We ran HSE06 on C$_{14}$H$_{16}$Ag$_{2}$F$_{6}$N$_{6}$O$_{8}$S$_{2}$ (C2/m, monoclinic) and found that its calculated band-gap energy is 2.88 eV. When Tl3Er3PaS8 (R-3m) is calculated with HSE06 (remark: 4f levels left out), the calculated band-gap energy is 1.81 eV. We ran r2SCAN on ZrIr (P2$_{1}$/m, monoclinic) and found that its calculated band-gap energy is 0.00 eV. We ran HSE06 on Péligot's salt (potassium chlorochromate) and found that its calculated band-gap energy is 4.35 eV. We ran HSE06 on pyrochlore yttrium ruthenate and found that its calculated band-gap energy is 1.58 eV. We ran HSE06 on ReH$_{2}$Br$_{6}$ (P2$_{1}$/c, monoclinic) and found that its calculated band-gap energy is 2.43 eV. We ran r2SCAN+rVV10 on Sr$_{5}$Bi$_{2}$ (C2/c, monoclinic) and found that its calculated band-gap energy is 0.00 eV. We ran HSE06 on Mo$_{2}$N$_{3}$ (Cm, monoclinic) and found that its calculated band-gap energy is 0.00 eV.